Computed values

Crystal; Space group; Method; Remark; Alloy formation enthalpy from the Fm-3m parent compounds TaCo2Ga and NbCo2Ga [meV atom⁻¹]
TaNb3Co8Ga4; Pm-3m; WC; doubtful: it includes the strain energy of another functional's geometry; -0.361